Simulation summary

r2SCAN+D3(BJ) gives Zr2Sn3S3Se7 (Cm) a cell volume per atom of 25.4 Å^3/atom.
rev-vdW-DF2 gives hexagonal calcium carbide CaC₁₂ (No. 191) a cell volume per atom of 9.4 Å^3/atom.